First-principles data

PBEsol gives ordered Sc0.8In0.2N (space group R-3m, #166) (+1.12% shear strain between [0001] and [1-100]) (remark: doubtful) an electron effective mass of 0.37 electron masses.
GLLB-SC gives Li9P2N (space group R-3m, #166) (-3% biaxial strain in the (10-10) plane) an electron effective mass of 0.42 electron masses.
optB88-vdW gives Zr3Se2S4 (space group P-1, #2) (remark: doubtful) an electron effective mass of 0.58 electron masses.
LDA predicts that GeSi5 (space group P3m1, #156) (+1% uniaxial strain along [0001]) has an electron effective mass of 0.27 electron masses.
r2SCAN gives ZrSi3C4 (space group P3m1, #156) an electron effective mass of 0.28 electron masses.
PBEsol gives tetragonal tungstia (space group P4/ncc, #130) (+3% uniaxial strain along [110], other dimensions held) (remark: doubtful) an electron effective mass of 0.24 electron masses. In the lab, unstrained WO3 (P21/c) shows an electron mass of 0.9 m_e (298 K, approximate value).
AM05 predicts that Sc2InN3 (space group Immm, #71) (-2.4% uniaxial strain along [100]) has an electron effective mass of 0.40 electron masses.
LAK gives BaCaHf2O6 (space group P4/mmm) an electron effective mass of 0.52 electron masses.
PBEsol predicts that Nb2GeO6 (space group P-3m1, #164) (remark: doubtful) has an electron effective mass of 1.29 electron masses.
PBEsol predicts that cubic perovskite lead metastannate (+1% uniaxial strain along [001]) has an electron effective mass of 0.24 electron masses.
PBE predicts that ordered Sn0.2Si0.8 (space group Cm, #8) (-0.5% biaxial strain in the (010) plane) (remark: doubtful: the gap is so narrow that the bands may be inverted) has an electron effective mass of 0.28 electron masses.
PBE gives ordered GaP0.4As0.6 (space group I-4m2, #119) (-2.4% biaxial strain in the (001) plane) an electron effective mass of 0.31 electron masses.
PBE gives beta-trisilicon tetranitride (+3.6% uniaxial strain along [1-100], other dimensions held) (remark: doubtful) an electron effective mass of 0.70 electron masses. In the lab, Si3N4 (amorphous) shows an electron mass of 0.5 m_e (film, approximate value).
rSCAN predicts that InBN2 (space group P3m1, #156) has an electron effective mass of 0.18 electron masses.
PBEsol gives nickelous oxide (space group R-3m, #166) (-2.4% uniaxial strain along [0001]) (remark: doubtful: the k-points may have missed a band edge, or a crossing of bands) an electron effective mass of 0.91 electron masses.
GLLB-SC gives Pb2ZnF6 (space group Immm, #71) an electron effective mass of 0.70 electron masses.